| compound | system | theory | interatomic distance of the nascent H-H bond [angstrom] | MBO of the forming H–H bond |
|---|---|---|---|---|
| transition state for the gas-phase protolysis reaction GeH₃OH + H₂O → GeH₂(OH)₂ + H₂ | reaction path with spin multiplicity 1 | ωB97X-D3(BJ) | 1.12 | 0.41 |